## InGaZnO₄ (amorphous, quench rate = 3 K/ps), O atom (bonded to 2 In and 1 Zn; 3.11 Å from the defect) at interstitial H (charge -1; as a hydroxyl; nearest metals Ga at 2.4 Å, In at 2.5 Å, Zn at 2.6 Å, In at 2.6 Å and Ga at 3.5 Å)
r²SCAN results
remark: not checked against measurements; a learned potential made the glass; metals trap two of the electrons, and in HSE06 such forms are almost never as stable as charge +1; includes a lasting rearrangement of the glass; without the cell's charged background, about 0.2 eV higher per unit of positive charge; with the core hole its sign may differ
initial-state O 1s binding-energy shift (relative to its element's mean in the defect-free film): -0.47 eV
initial-state O 1s binding-energy shift (relative to the same atom without the defect): 0.00 eV